Fm-3m CoSi2(110) on Ima2 Ca2Ga2O5(010) by r2SCAN+rVV10 (remark: this method failed a lab check: work of separation) → separation work 1.91 J m⁻²
ZnSe(110) (F-43m) on Gd3BiO3(100) (C2/m) by r2SCAN+rVV10 → separation work 1.11 J m⁻², shortest interfacial contact distance 2.00 Å, interface dipole potential 1.21 eV
litharge-type SnO(001) with a Cu3Au(111) overlayer by r2SCAN+rVV10 (remark: this method failed a lab check: a work of adhesion's change between two substrates) → ideal work of separation (W_sep) 1.16 J m⁻², work of adhesion (limited to the metal's work of cohesion) 1.16 J m⁻², equilibrium wetting angle θ_eq 107 degrees
Pmmn Ag3Sn(021) on Cmce P(010) by r2SCAN+rVV10 (remark: this method failed a lab check: work of separation) → separation work 0.66 J m⁻²
In4Sn3O12(001) (P-1) on CsN3(110) (I4/mcm) by r2SCAN+rVV10 → separation work 0.88 J m⁻², shortest interfacial contact distance 2.22 Å, interface dipole potential 3.44 eV
Hf(0001) on TiB(101) (FeB structure) by r2SCAN+rVV10 → ideal work of separation (W_sep) 4.74 J m⁻², work of adhesion (limited to the metal's work of cohesion) 4.33 J m⁻², equilibrium wetting angle θ_eq 0 degrees, vertical distance across the interface 1.43 Å
Si-terminated X1 oxyorthosilicate-type La2SiO5(010) with a Sb(0001) overlayer by r2SCAN+rVV10 (remark: this method failed a lab check: a work of adhesion's change between two substrates) → ideal work of separation (W_sep) 0.32 J m⁻², work of adhesion (limited to the metal's work of cohesion) 0.32 J m⁻², equilibrium wetting angle θ_eq 86 degrees
tungsten carbide-type MoC(10−11) with a Pb(001) overlayer by r2SCAN+rVV10 → ideal work of separation (W_sep) 1.72 J m⁻², work of adhesion (limited to the metal's work of cohesion) 0.93 J m⁻², equilibrium wetting angle θ_eq 0 degrees, vertical distance across the interface 2.34 Å
YCu5(10-10) (P6/mmm) on TiO2(101) (I4_1/amd) by r2SCAN+rVV10 (remark: this method failed a lab check: work of separation) → separation work 1.92 J m⁻²
P-4m2 InGaSb2(112) [zincblende (110)] on I41/amd ZrSiO4(110) by r2SCAN+rVV10 → separation work 0.43 J m⁻², shortest interfacial contact distance 2.06 Å, interface dipole potential 0.02 eV
Co2Si(001) (Pnma) on TaTe2(20-1) (C2/m) by r2SCAN+rVV10 → separation work 1.08 J m⁻², shortest interfacial contact distance 2.43 Å, ΔΦ (Co2Si relative to TaTe2) -0.14 eV
NiGe(101) (Pnma) on InSe(0001) (P6_3/mmc) by r2SCAN+rVV10 (remark: this method failed a lab check: work of separation) → separation work 0.67 J m⁻²
Fm-3m TaC(100) on P4/mmm TiAlN2(001) [rock salt (100)] by r2SCAN+rVV10 → separation work 2.03 J m⁻², shortest interfacial contact distance 2.11 Å, ΔΦ (TaC relative to TiAlN2) 2.17 eV
TiSi2(111) (C49 type) with a Sb(0001) overlayer by r2SCAN+rVV10 → ideal work of separation (W_sep) 0.74 J m⁻², equilibrium wetting angle θ_eq 0 degrees, vertical distance across the interface 2.21 Å
Ti2GaC(0001) (P6_3/mmc) on Ga2AsP(100) (P-4m2) [zincblende (110)] by r2SCAN+rVV10 (remark: this method failed a lab check: work of separation) → separation work 3.34 J m⁻²
ZrSiS(001) (P4/nmm) on NiSi(001) (Pnma) by r2SCAN+rVV10 → separation work 1.21 J m⁻², shortest interfacial contact distance 2.27 Å, ΔΦ (ZrSiS relative to NiSi) 0.30 eV